DFT results

compound; case; functional; remark; mean cation Bader charge in cation plane 1 [e]; mean cation Bader charge in cation plane 2 [e]; mean cation Bader charge in cation plane 3 [e]; mean cation Bader charge in cation plane 4 [e]; mean cation Bader charge in cation plane 5 [e]; mean cation Bader charge in cation plane 6 [e]
a shorted capacitor of wurtzite Al0.75Y0.25N (0001) between Ni(111) electrodes; 8 cation planes thick, ordered alloy with zigzag chains of the rarer cation, fcc Ni strained to fit the film, abrupt single-domain model, planes counted from the interface that the polarization points away from; r2SCAN+rVV10; not checked against measurements; 2.27; 2.28; 2.28; 2.28; 2.28; 2.28
wurtzite Al0.67Sc0.33N(0001) thin-film capacitor with its top and bottom Mo(110) electrodes shorted together; 8 cation planes thick, ordered alloy with zigzag chains of the rarer cation, bcc Mo strained to fit the film, abrupt single-domain model, with Pt in place of the metal of the electrode's first plane at its top interface, polarized toward the top interface, planes counted from the interface that the polarization points away from; r2SCAN+rVV10; "not checked against measurements; an electrode reconstructed"; 2.18; 2.23; 2.23; 2.22; 2.22; 2.22
a shorted capacitor of tetragonal (P4mm) BaTiO3 (001) between VN(001) electrodes; 16 cation planes thick, ending in TiO2 below and BaO above, rock-salt VN strained to fit the film, abrupt single-domain model, polarized toward the top interface, planes counted from the interface that the polarization points away from; r2SCAN+rVV10; not checked against measurements; 2.20; 1.57; 2.28; 1.56; 2.28; 1.56
short-circuited metal-ferroelectric-metal capacitor with (001)-oriented Pca21 Hf0.5Zr0.5O2 and RuAl(110) electrodes; 8 cation planes thick, ordered alloy, CsCl-type RuAl strained to fit the film, abrupt single-domain model, polarization counted from cubic fluorite, with 1/2 O added and 1/2 H added for each outermost cation at its top interface, polarized away from the top interface, planes counted from the interface that the polarization points away from; r2SCAN+rVV10; not checked against measurements; 2.61; 2.67; 2.67; 2.67; 2.67; 2.67
wurtzite-phase AlN(0001) film with top and bottom RuAl(110) electrodes shorted together; 8 cation planes thick, CsCl-type RuAl strained to fit the film, abrupt single-domain model, polarized from bottom to top, with one N vacancy in the outermost layer at the bottom interface, one per 83 Å², neutral cell, planes counted from the interface that the polarization points away from; r2SCAN+rVV10; "not checked against measurements; the electrode is strained by up to 6.2%; an electrode reconstructed"; 2.32; 2.40; 2.40; 2.40; 2.40; 2.40
a shorted capacitor of polar (Pca21) Hf0.5Zr0.5O2 (111) between Pt(111) electrodes; 6 cation planes thick, ordered alloy, fcc Pt strained to fit the film, abrupt single-domain model, polarization counted from cubic fluorite, with 1/2 O removed for each outermost cation at its top interface, polarized away from the top interface, planes counted from the interface that the polarization points away from; r2SCAN+rVV10; not checked against measurements; 2.52; 2.67; 2.67; 2.67; 2.67; 2.57
hexagonal wurtzite ZnO(0001) slab between the V-terminated (111) surfaces of two VN electrodes shorted together; 8 cation planes thick, rock-salt VN strained to fit the film, single domain, planes counted from the interface that the polarization points away from; r2SCAN+rVV10; "not checked against measurements; an electrode reconstructed; an interface reacted"; 0.72; 1.24; 1.26; 1.26; 1.26; 1.27
metal-ferroelectric-metal stack of (111)-oriented Pca2_1 Hf0.5Zr0.5O2 and Ir(111) electrodes at zero bias; 6 cation planes thick, ordered alloy, fcc Ir strained to fit the film, abrupt single-domain model, polarization counted from cubic fluorite, polarized from bottom to top, with one O vacancy just under cation plane 2 from the bottom (by its place in the cubic fluorite), on a site that is fourfold in the bulk, one per 45 Å², neutral cell, planes counted from the interface that the polarization points away from; r2SCAN+rVV10; not checked against measurements; 2.54; 2.66; 2.68; 2.67; 2.67; 2.56
hexagonal wurtzite Ga0.67Sc0.33N(0001) slab between the V-terminated (111) surfaces of two VN electrodes shorted together; 8 cation planes thick, ordered alloy with zigzag chains of the rarer cation, rock-salt VN strained to fit the film, single domain, planes counted from the interface that the polarization points away from; r2SCAN+rVV10; "not checked against measurements; an interface reacted"; 1.09; 1.67; 1.70; 1.70; 1.70; 1.69
wurtzite AlN(0001) thin-film capacitor with its top and bottom W(110) electrodes shorted together; 8 cation planes thick, bcc W strained to fit the film, abrupt single-domain model, polarized from bottom to top, with one N vacancy in the layer of cation plane 3 from the bottom, one per 42 Å², neutral cell, planes counted from the interface that the polarization points away from; r2SCAN+rVV10; not checked against measurements; 2.39; 2.36; 2.09; 2.39; 2.39; 2.39
a shorted capacitor of polar (Pca21) Hf0.5Zr0.5O2 (001) between ZrN(001) electrodes; 8 cation planes thick, ordered alloy, rock-salt ZrN strained to fit the film, abrupt single-domain model, polarization counted from cubic fluorite, polarized from bottom to top, with one O moved from the film's outermost layer into the electrode at the top interface, one per 53 Å², neutral cell, planes counted from the interface that the polarization points away from; r2SCAN+rVV10; not checked against measurements; 2.61; 2.66; 2.67; 2.67; 2.67; 2.67